First-principles data

## Cs2Au2Br5Cl [Fmm2, No. 42], biaxially strained by -1.5% in the (001) plane
PET-OMat-S (machine-learned potential) results
strain energy: 1.222 meV/atom
direction-averaged in-plane stress σip (positive for tension): -0.378 GPa

## BaSnO2Cl2 [P4mm, No. 99]
PBEsol results
formation enthalpy: -1.69 eV atom⁻¹

## Zn2SSe [F-43m, No. 216]
WC results
remark: doubtful: it includes the strain energy of another functional's geometry
ΔE vs. R3m order: 0.012 meV/atom

## Hf2Mo2CN [Cmmm, No. 65], cell parameters taken from Ti2Mo2CN
PBEsol results
average distance from each atom to its closest neighbor: 2.058 Å
⟨dNN⟩ (Hf site, 3-fold coordination): 2.069 Å

## Ru4Ir3 [P3m1, No. 156], uniaxial [11-20] strain of +1.5%, laterally clamped
PBEsol results
strain energy: 5.779 meV/atom
tension-positive uniaxial stress: 9.106 GPa

## MgPdF4 [Cmmm], on the lattice of MgNiF4
PBE results
DOS near EF (about ±0.2 eV): 1.263 states/eV per atom

## Sn2Si3C5 [R3m, No. 160]
PBEsol results
formation enthalpy: 0.51 eV atom⁻¹

## TaRuCoAl [P4mm, No. 99]
PBEsol results
remark: doubtful
free-carrier plasma energy in the c direction: 1.923 eV

## FeCoPtNi [Pmmm]
PBE results
formation enthalpy: -0.15 eV atom⁻¹

## HfNb2TiC4 [C2/m], +1.2% biaxial strain in the (001) plane
PBEsol results
unit cell dimension a: 10.58 Å
unit cell dimension b: 3.185 Å
unit-cell parameter c: 5.418 Å
crystal density: 8.501 g/cm³
average distance from each atom to its closest neighbor: 2.200 Å
minimum first-shell distance around Hf: 2.252 Å

## CuMnSb [I-4m2, No. 119]
PBEsol results
DOS near EF (about ±0.4 eV): 0.376 states/eV per atom
highest spin moment of any atom: 3.912 μB
observed: CuMnSb (cubic, F-43m): ordered moment 3.9 μB (for Mn, 4.2 K)

## Sr2ZrHfO6 [Amm2, No. 38], P = 4 GPa
GW (G₀W₀@PBE) results
calculated minimum direct band gap: 5.471 eV